K2PtSeS (Pmmm), -2.4% biaxial strain in the (001) plane | GLLB-SC | theoretical band gap: 2.03 eV
Se (P3121) | DFT-PBE | theoretical band gap: 0.43 eV; vs measured: band gap 1.8 eV (0 K)